formula & space group & system & theory & remark & result \\
\hline
a single Al adatom at an A step (with a square microfacet), with Ag in every second site of its edge, of Al(111) & - & - & transition-state theory on r2SCAN+rVV10 & this method missed its lab check on barriers; the adatom is metastable, as it's lower once it enters or rearranges the surface; the added element's arrangement is assumed; the prefactor is assumed, and may be tenfold off; only a scale, as the barrier is under 3 kT & rate per path of descending the step by exchange (25 °C) 1.7e+12 s⁻¹; rate per path of descending the step by exchange (100 °C) 1.8e+12 s⁻¹; rate per path of descending the step by exchange (250 °C) 2.1e+12 s⁻¹; rate per path of descending the step by exchange (400 °C) 2.3e+12 s⁻¹ \\
pristine iridium (111) substrate & - & O atom (in C5H7O2; bonded to C, and to Ir of the surface; O-C 1.26 Å, O-surface Ir 2.16 Å) of the adsorbed product of the step Cu(acac)2 → Cu(acac)* + acac*, θ = 0.98 nm⁻² & r2SCAN+rVV10 & the product may have lower forms & height above the adsorbate-free surface's top heavy atom 2.2 Å \\
Be-doped cubic BN (F-43m) with 6.25% of the B sites substituted (5.3×10²¹ cm⁻³) & - & neutral dopants in a periodic supercell, undoped r2SCAN lattice parameters, without SOC & TASK on r2SCAN geometries & not checked against measurements & Fermi level below the valence band edge (undoped host with as many holes in rigid bands) 0.521 eV; density of states at the Fermi level (undoped host with as many holes in rigid bands) 1.6e+22 per eV per cm³ \\
amorphous phase of In-Ga-Zn-O with 1:2:1 cation stoichiometry & - & H atom (neighbours In at 1.78 Å (which has 4 O), Zn at 1.94 Å (4 O), Ga at 2.11 Å (5 O); nearest O at 2.36 and 2.41 Å) at an O vacancy with one H 3.9 Å away (charge -1; as H on metal; the missing O was bonded to 1 In and 2 Ga; the metals nearest to the vacant site are In at 1.4 Å, Ga at 1.7 Å, Zn at 2.2 Å, Ga at 2.8 Å and Zn at 3.6 Å) & LAK on r2SCAN geometries & such values missed their lab check, which had only other elements; a learned potential made the glass; metals trap two of the electrons, and in HSE06 such forms are almost never as stable as charge +1; the sign means little, as η is near 1 & quadrupole coupling C_Q of ²H 0.046 MHz; field-gradient asymmetry η 0.90 \\
diamond-cubic Ge & Fd-3m & Al on Ge's site next to Ga on Ge's site, net spin 1 μB at charge -1 and 0 μB at charge -2 & HISS & the pair isn't bound at some charges; this method missed its lab check & transition level above valence band (-1/-2) 0.40 eV; transition level below conduction band (-1/-2) 0.66 eV \\
ZrN & #225 & interstitial Cd diffusion & PBEsol on r2SCAN geometries & not checked against measurements & migration barrier (in all three dimensions) 2.10 eV; solution energy at the highest saddle (against bulk Cd) 13.65 eV; energy of the true interstitial above the lowest form, where it takes a host atom's site 1.29 eV; migration barrier as a true interstitial, never resting on a host atom's site 0.81 eV \\
α-cristobalite SiO$_2$(101) slab bearing 4.9 single silanols (≡Si-OH) per square nanometer of surface & - & band of the O-H stretch of OH bonded to Hf (the 3rd highest in wavenumber of 3 such; one mode per cell) at the reacting site after the step O-HfCl(OH)2* + H2O → O-Hf(OH)3* + HCl (earlier: HfCl4 binds at O-H and loses Cl as HCl, then H2O replaces the grafted group's Cl with OH, releasing HCl (twice)), 1.6 nm² supercell & r2SCAN+rVV10 & such values missed their lab check in r2SCAN+rVV10; the product may have lower forms & harmonic wavenumber 3807 cm-1; anharmonic wavenumber (Morse estimate) 3623 cm-1; harmonic wavenumber with D in place of H 2771 cm-1 \\
amorphous Ga-Zn-O with Ga:Zn = 5:1 & - & O atom (bonded to 3 Ga; 2.69 Å from the defect) at an O vacancy holding one H (charge +1; as H on metal; the missing O was bonded to 2 Ga and 1 Zn; nearest metals Ga at 1.8 Å, Ga at 2.2 Å, Zn at 2.4 Å, Ga at 2.9 Å and Ga at 3.1 Å) & LAK on r2SCAN geometries & such values missed their lab check; a learned potential made the glass & quadrupole coupling C_Q of ¹⁷O 5.69 MHz \\
N$_2$O* → N$_2$* + O* on Ru(0001) with 3.1 Me-amd per nm² & - & 1.59 nm² cell, Me-amd: N,N'-dimethylacetamidinate & RPBE//rev-vdW-DF2 & the saddle has no imaginary mode on a rigid slab; the saddle is mainly another motion than the bond's breaking & reverse activation barrier from the separately adsorbed products 3.07 eV; energy of the transition state relative to the gas-phase reactant 0.44 eV \\
amorphous In-Ga-O with In:Ga = 1:5 & - & O atom (bonded to 3 Ga; 2.91 Å from the defect) at an O vacancy holding one H (charge -1; as H on metal; the missing O was bonded to 1 In and 2 Ga; nearest metals Ga at 1.3 Å, Ga at 1.8 Å, In at 2.4 Å, Ga at 3.1 Å and Ga at 3.6 Å) & LAK on r2SCAN geometries & such values missed their lab check; a learned potential made the glass; the structure isn't a minimum in HSE06; it may ionize in a larger cell; metals trap two of the electrons, and in HSE06 such forms are almost never as stable as charge +1 & quadrupole coupling C_Q of ¹⁷O 5.37 MHz \\
amorphous In-Ga-Zn oxide (In:Ga:Zn = 3:2:1) & - & In atom (bonded to 5 O at 2.08 to 2.23 Å), defect-free, quenched sample 5 & LAK on r2SCAN geometries & such values missed their lab check, which had only other elements; a learned potential made the glass; the sign means little, as η is near 1 & quadrupole coupling C_Q of ¹¹⁵In 221 MHz \\
GaN & - & Sc–F complex (Sc$_{Ga}$–F$_{i}$), total spin moment of 0 μB in the +1 charge state and 1 μB in the 0 charge state & HSE06 & the same atoms are lower as another defect; one charge is never the lowest (negative U); from an extrapolated curve; such values missed their lab check & relaxation energy (charge +1, from the geometry of charge 0) 1.60 eV; relaxation energy (charge 0, from the geometry of charge +1) 3.96 eV \\
low-density amorphous InGaZnO$_4$ (5.24 g/cm³) & - & O atom (bonded to 3 In; 3.30 Å from the defect) at an O vacancy with one H 2.5 Å away (charge -1; as H on metal; the missing O was bonded to 1 In and 2 Zn; the metals nearest to the vacant site are Zn at 1.2 Å, In at 1.9 Å, Zn at 2.8 Å, Ga at 3.1 Å and Ga at 3.4 Å) & r2SCAN & such values missed their lab check; a learned potential made the glass; metals trap two of the electrons, and in HSE06 such forms are almost never as stable as charge +1 & quadrupole coupling C_Q of ¹⁷O 5.00 MHz; field-gradient asymmetry η 0.16 \\
the reactant complex of the gas-phase ligand exchange Ti(C2H5)Cl3 + Zn(C2H5)2 → Ti(C2H5)2Cl2 + Zn(C2H5)Cl & - & singlet & r2SCAN-D4//ωB97X-D3(BJ) & not checked against measurements & enthalpy at 298 K relative to the separated reactants -4.3 kJ/mol \\
gaseous FeBr(CO)4 & - & name: bromotetracarbonyliron & G0W0@ωB97X-D3(BJ)//ωB97X-D3(BJ) & not checked against measurements & binding energy of occupied level 1 (counted from the highest, with levels of like energy grouped) 8.4 eV; binding energy of occupied level 2 (counted from the highest, with levels of like energy grouped) 8.9 eV; binding energy of occupied level 3 (counted from the highest, with levels of like energy grouped) 9.0 eV; binding energy of occupied level 4 (counted from the highest, with levels of like energy grouped) 9.3 eV; binding energy of occupied level 5 (counted from the highest, with levels of like energy grouped) 9.3 eV; binding energy of occupied level 6 (counted from the highest, with levels of like energy grouped) 9.3 eV \\
gaseous GeHFCl2 & - & name: dichlorofluorogermane & G0W0@ωB97X-D3(BJ)//ωB97X-D3(BJ) & - & binding energy of occupied level 7 (counted from the highest, with levels of like energy grouped) 16.2 eV; binding energy of occupied level 8 (counted from the highest, with levels of like energy grouped) 19.5 eV \\
Si–Ge bond cleavage in SiH(GeH$_3$)(OH)-GeH$_3$ (a cluster model of SiGe) by NH$_2$O⁻ in aqueous solution & - & 3 additional explicit water molecules, 1 M etchant, associative pathway, not the lowest path found & LC-ωPBE-D3(BJ)/SMD//B3LYP-D4 & this method missed its lab check; ωB97M-V's barriers for Ge and SiGe are far above those from measured etch rates & Gibbs energy barrier at 25 °C (largest rise from the reactants or any minimum reached first) 53.1 kJ/mol \\
HCOOH* on rutile TiO$_2$(110) fluorinated with 5.2 on-top and 5.2 bridging F per nm² & - & molecular adsorbate, areal density 0.87 nm⁻² & rev-vdW-DF2//r2SCAN+rVV10 & not checked against measurements; depends on the slab's thickness; the surface is metastable, as it has a lower form & adsorption energy (negative if bound) -0.26 eV \\
amorphous HfO$_2$ with a surface fluorine density of 6.7 nm⁻² & - & C atom (bonded to 2 H, C and S) of intact adsorbed EtSH, θ = 0.84 nm⁻² & HSE06 ΔSCF on r2SCAN+rVV10 geometries & not checked against measurements; one small patch, and a learned potential made the glass; the surface is metastable, as it has a lower form & core-level C 1s binding-energy shift (relative to C bonded to 2 H, C and S in gaseous EtSH) -0.03 eV \\
Hf at a Σ = 7 (321)[-111] symmetric tilt boundary in BCC Mo & - & solute coverage of one atom per 0.93 nm² & PBEsol & only its sign in r2SCAN was checked against measurements & Rice-Wang change in the work of separation per solute atom (negative if embrittling) (solute left where the cleavage finds it) 0.10 eV \\
RhAl (CsCl prototype), Σ3 (112)[1-10] symmetric tilt grain boundary, S on Rh site & - & solute coverage of one atom per 0.87 nm² & r2SCAN & not checked against measurements & segregation energy from a substitutional site in bulk RhAl (negative if bound) (most stable site) -1.40 eV \\
MoSi$_2$ & #139 & one F atom captured by the Mo monovacancy, F coordinated by 1 Si & r2SCAN & - & vibrational energy ħω of F in the fixed host (lowest of three modes) 30 meV; vibrational energy ħω of F in the fixed host (middle of three modes) 30 meV; vibrational energy ħω of F in the fixed host (highest of three modes) 66 meV \\
W(CO)$_6$ on bare θ-phase TaN(0001) terminating in Ta & - & molecular adsorbate, areal density 1.12 nm⁻² & r2SCAN+rVV10 & this method missed its lab check; the surface is metastable, as it has a lower form & adsorption energy (negative if bound) -8.61 eV \\
bilayer of BiTeI (Te-Bi-I from the bottom) in AbC BcA stacking & - & stacking sequence read from the bottom up, capital letters denote anions & LDA & not checked against measurements & energy relative to AbC AbC stacking 17.85 meV per unit cell; interlayer spacing between the facing atomic planes 3.099 Å; electrostatic potential step (vacuum above minus below) -642.2 mV; interlayer shear mode of rigid layers 11.2 cm-1; interlayer breathing mode of rigid layers 23.9 cm-1 \\